Computed values

HISS gives the (100) surface of GaInSSe (Pmn2_1) (5.8 Å film) a calculated smallest valence-to-conduction band gap at the same k-point of 1.446 eV.
N12 gives a neutral H vacancy in HIOSr (C2/m) (32-atom cell) a total magnetization of the cell of 1.004 μB and a highest spin moment of any atom of 0.561 μB.
r²SCAN gives the (110) surface of AgSSe2SrY (Cmcm) (3.9 Å film) an IP of 4.94 eV.
r2SCAN+rVV10 predicts that a neutral Fe vacancy (next to 3 Fe and 7 Ga) in ScFe5Ga7 (Cm) (26-atom cell) has a near-Fermi-level density of states (DOS, window half-width ≈ 0.4 eV) of 0.447 states/eV per atom, a spin polarization near the Fermi level of -22.34 %, a total magnetization of the cell of 20.55 μB and a highest spin moment of any atom of 2.749 μB.
GGA-PBEsol gives the (100) surface of Ta2RuPt (I4/mmm) (8.1 Å film) a surface energy of 3.07 J/m2.
r2SCAN+D3(BJ) predicts that SSe3Sn2 (Cm) has a ΔEf of -0.47 eV/atom.
DFT-LDA predicts that a (10-10) surface slab of Cd2Pr (about 9 Å thick, with Pb for the outermost Cd) has a magnetic moment of 0.83 μB per atom.
HISS gives the (110) surface of NaLiZnSe2 (C2/m) (3.8 Å film) a calculated smallest valence-to-conduction band gap at the same k-point of 3.889 eV.
HSEsol gives N3Nb4 (Fmmm) a cell volume per atom of 11.5 Å3/atom.
HSE predicts that Ru substituting for W in scheelite-type BaWO4 (I41/a) (1 in 8) has a calculated largest Eg near the Fermi energy of 2.561 eV, a calculated energy gap between occupied and unoccupied states of 2.561 eV, a total magnetization of the cell of 2 μB and a highest spin moment of any atom of 0.950 μB.
GGA-PBEsol gives AlGa2Rh4Y (R-3m) an elastic constant C33 of 189.4 GPa, an elastic constant C44 of 68.38 GPa, a Hill-averaged Poisson ratio of 0.332, a polycrystalline longitudinal sound velocity of 5.187 km/s, a polycrystalline shear wave velocity of 2.600 km/s and a ΘD (elastic) of 354.0 K.
PET-MAD-S 1.6 (machine-learned potential) predicts that Al2MoO6 (P42/mnm) has a cell volume per atom of 9.6 Å3/atom.
GGA-PBEsol predicts that neutral Li in an interstitial position in F6MoSr (P312) (24-atom cell, from the pure elements) has a defect formation energy of -2.58 eV.
HSEsol predicts that BiScSe3 (P2_1/m) has a calculated energy gap of 1.51 eV.
HSE06+D3(BJ) gives Bi on the Se site (site 4 of 7) in Mo2SSe7Ta2 (Pm) (1 in 14) a substitution energy of 1.93 eV.
AM05 gives a neutral Al antisite on the Cu site (next to 3 Ag and 9 Cu) in Ag3Al3Cu2 (P3m1) (32-atom cell, from the pure elements) (remark: doubtful: it includes the strain energy of another functional's geometry) a defect formation energy of -0.90 eV.
HSE gives a (100) surface slab of AuY (about 11 Å thick) a work function Φ of 3.30 eV.
r²SCAN gives the (110) surface of NiPdSnTi (F-43m) (11.0 Å film) a work function Φ of 4.46 eV.
GGA-PBEsol predicts that Co on the Ge site in magnesium metagermanate ilmenite (1 in 14) has a total magnetization of the cell of 1 μB and a highest spin moment of any atom of 0.739 μB.
GGA-PBEsol gives RuPtNi2 (P4/mmm) a min. optical phonon freq. at Γ (imag. as negative) of 102.1 cm⁻¹.
r²SCAN predicts that BaCa3La2Nb2O12 (Pm) has a ΔEf of -3.31 eV/atom.
HISS+SOC gives the (11-20) surface of C2Ta2V (R-3m) (9.2 Å film) a calculated energy gap of 0.00 eV.
r²SCAN gives Zn on the Mg site in magnesium sesquicarbide (C2/m) (1 in 24) a substitution energy of 1.64 eV.
HSE predicts that As2BaCdSr (Cmc2_1) has a unit-cell edge length a of 4.546 Å, a b lattice parameter of 17.63 Å, a unit-cell parameter c of 7.652 Å, a crystallographic density Dx of 5.278 g cm⁻³, a mean nearest-neighbour (NN) spacing of 2.930 Å and a shortest interatomic distance of 2.723 Å.